Formula, System, Functional, Remark, Result
erbium-doped wurtzite GaN (4.17% of cation sites), "no applied stress, one SQS realization with cell contents Ga46Er2N48", DFT (PBEsol), not checked against measurements, electromechanical coupling factor kt² 2.0 %
vapor-phase conversion of TiBr4 and AlH3 into TiHBr3 and AlH2Br by exchange of ligands, -, collision-limit rate theory on PBE0-D3(BJ)//ωB97X-D3(BJ), "not checked against measurements; no saddle was found, and the real rate may be far lower", decadic logarithm of an upper limit on the reaction rate constant in cm³ per molecule per second at 100 °C in the high-pressure limit -10.0; decadic logarithm of an upper limit on the reaction rate constant in cm³ per molecule per second at 200 °C in the high-pressure limit -9.6; decadic logarithm of an upper limit on the reaction rate constant in cm³ per molecule per second at 300 °C in the high-pressure limit -9.5; decadic logarithm of an upper limit on the reaction rate constant in cm³ per molecule per second at 400 °C in the high-pressure limit -9.4
a-Al3O3N, "reaction Al-O + H2O → Al-OH + H-O of one molecule with one Al-O bond, single representative site, d(Al–O) = 1.79 Å, attacked Al coordination: 2 O + 2 N, leaving O coordination: 3 Al, ∠Al–O–Al = 89° and 131° to the breaking bond", PBE0-D3(BJ) on r2SCAN+rVV10 geometries, "barely checked against measurements; a learned potential made the glass; probably about 0.2 eV too low, to judge by coupled cluster on molecules; the search is unsure in glasses with a metal; the attacked bond doesn't fully break", transition state energy E_TS (referenced to the free gas and pristine glass) 1.72 eV
"Si(111), with one H on each top Si atom, after replacing 2.6 H per nm² by Cl", "reaction H(surface) + 1/2 Cl2(g) → Cl(surface) + 1/2 H2(g), 1.15 nm² cell", RPBE//r2SCAN+rVV10, r2SCAN+rVV10 missed its lab check on metals, mean energy of reaction for building up this coverage from zero -1.54 eV
clean (110) facet of W, "HfCl4 adsorbed on a full inhibitor layer of diethyl disulfide (bound by Et2S2 → 2 C2H5S*; 2.7 per nm²), less one molecule per cell,, 1.48 nm² supercell", r2SCAN+rVV10, it binds more strongly between the inhibitors, "shortest Cl–W distance between the molecule and the surface (Cl in the molecule, W in the surface) 3.39 Å; elevation of the precursor's Hf above the highest non-hydrogen atom of the undisturbed layer 1.1 Å; total Bader charge of the adsorbed molecule -0.09 e"
W(001)/orthorhombic Hf0.5Zr0.5O2/W(001) stack with 6.0 extra O atoms per nm², W atom (bonded to 1 O at 2.16 Å and 10 W at 2.73 to 3.28 Å; bonded to the added O; 3.1 Å into the electrode from the electrode's outer plane that the polarization points towards) at interstitial O (3.0 Å into the electrode from the electrode's outer plane that the polarization points towards) in a stack, r2SCAN meta-GGA, "one small model of the interface; the stack has a lower, rebuilt form", Bader partial charge q of tungsten (ground state) 0.19 e
Si-C cleavage by HF(aq) in Si(OH)3-CH(SiH3)2 (cluster model for SiC or SiCO), "3 extra explicit H2O, [etchant] = 1 M, associative pathway", PBE0-D3(BJ)/SMD//B3LYP-D4, this method missed its lab check; the change with temperature is unreliable, "log10 k (Eyring, per bond, k in s⁻¹, 80 °C, 1 M etchant) -7.8"
Y-substituted polar orthorhombic HfO2 with Y on 6.25% of cation sites and 1.56% of the O sites vacant to compensate it, "(001) thin film under +2% biaxial strain, one quasirandom Hf30Y2O63 supercell", DFT-LDA, not checked against measurements, "one third of the trace of the static dielectric tensor at fixed strain 23.1; out-of-plane static dielectric constant at fixed strain 23.1; ε_∞ (mean) 5.08; ε_11^S (static, a = long axis) 20.4; ε_22(0), electronic plus ionic, at fixed strain 25.9; κ along the polar axis c (static, fixed strain) 23.1"
gas-phase dissociative electron attachment e⁻ + C2HF3 → CF2=CH + F⁻, parent molecule: trifluoroethylene, CCSD(T)//ωB97X-D3(BJ), not checked against measurements, thermochemical reaction threshold ΔE(0 K) 1.77 eV
SiCl3N(CH3)2(ads) on TaSi2(10-12) with Si termination, -, r2SCAN+rVV10//rev-vdW-DF2, the same calculation in rev-vdW-DF2 missed its lab check on binding energies, "ΔG_ads (harmonic approximation, 200 °C, 10 Pa) 0.63 eV; ΔG_ads (harmonic approximation, 300 °C, 10 Pa) 0.90 eV; ΔG_ads (harmonic approximation, 400 °C, 10 Pa) 1.17 eV"
gaseous Pt(HCOO)(CH3)(cod), "cod: 1,5-cyclooctadiene", ωB97X-D3(BJ), -, magnitude of the dipole moment 5.87 D
NO_ads on molybdenum (111), -, rev-vdW-DF2, this method missed its lab check on binding energies, "ΔG_ads (harmonic approximation, 200 °C, 10 Pa) -2.31 eV; ΔG_ads (harmonic approximation, 300 °C, 10 Pa) -2.05 eV; ΔG_ads (harmonic approximation, 400 °C, 10 Pa) -1.80 eV"
"Si–N bond cleavage by H2O, aided by H2PO4⁻(aq), in the Si(NHSiH3)2(NH2)-NH2 cluster model of silicon nitride", "3 extra explicit H2O, [etchant] = 1 M, associative pathway", ωB97M-V/SMD//B3LYP-D4, "this method missed its lab check; in ωB97M-V/SMD it lies below a neighboring minimum, so is no barrier from that side", Gibbs free energy of the fourth transition state (H transfer) relative to the separated reactants at 25 °C -7.1 kJ mol⁻¹
amorphous In-Ga-Zn-O (In:Ga:Zn = 1:1:4), "Ga atom (bonded to 4 O at 1.81 to 1.84 Å), quenched, defect-free, sample ID 2", LAK on r2SCAN geometries, such values missed their lab check; a learned potential made the glass, ⁷¹Ga quadrupole coupling constant (C_Q) -11.4 MHz
gas-phase dissociation Zr(OMe)4(OH2) → Zr(OMe)4 + H2O, -, B2GP-PLYP-D3(BJ)//ωB97X-D3(BJ), not checked against measurements, bond dissociation energy D_0 0.37 eV
isolated system of one neutral fluorine atom and one neutral neon atom, "lowest-energy state found, zero impact parameter, as a function of c.m. collision energy", scalar-relativistic PBE0, not checked against measurements, classical turning point at 1000 eV 0.2946 Å; classical turning point at 3000 eV 0.166 Å